| compound | space group | method | result |
|---|---|---|---|
| In4Pt15Mn | No. 123 | r2SCAN | resistivity times mean free path along worst axis 18.4 ×10⁻¹⁶ Ω m²; spin polarisation of current 2 % |
| AlAu4Ti | No. 12 | r2SCAN | resistivity times mean free path along worst axis 65.8 ×10⁻¹⁶ Ω m² |